First-principles data

| formula | space group | theory | shear modulus G [GPa] | Young's modulus E [GPa] | Poisson ratio | calculated density [g/cm³] | bulk modulus −V(∂P/∂V) [GPa] | elastic anisotropy index Aᵁ |
|---|---|---|---|---|---|---|---|---|
| C6H5N5 | Cc | r2SCAN+rVV10 | 9.3 | 24.4 | 0.31 | 1.63 | 16.6 | 13 |